DFT (PBEsol) predicts that the (001) Ba2SnTe3 surface (C2/c, #15) (t_film = 13.6 Å) has a surface energy γ of 0.34 J/m^2.
r2SCAN meta-GGA predicts that neutral Zn on the Rh site (next to 4 Rh, 4 W and 4 Zn) in W2Rh3Zn (P4/mmm, #123) (24-atom supercell, referenced to the pure elements) has an E_f of 0.81 eV.
PET-MAD-S 1.6+D3(BJ) (machine-learned potential) predicts that CdAt2 (R-3m, #166) has an elastic stiffness coefficient c44 of 7.80 GPa and a polycrystalline Poisson's ratio ν (Hill average) of 0.292.
r2SCAN+rVV10 gives Ca2AsH (P4/nmm, #129) an E_f of -1.14 eV atom⁻¹.